Computed values

Formula & Space group & System & Method & Result \\
\hline
CoNb15 & #65 & +1.6% [010] uniaxial strain & DFT-PBEsol & N(E) within ~0.4 eV of E_F 1.151 states/eV per atom; strain energy per atom 1.483 meV/atom; axial stress under uniaxial loading (tensile positive) 1.754 GPa \\
InAg2Gd & #225 & - & HISS & N(E) within ~0.4 eV of E_F 0.281 states/eV per atom; spin polarization around the Fermi energy -12.26 %; maximum atom-resolved spin moment 7.143 μ_B \\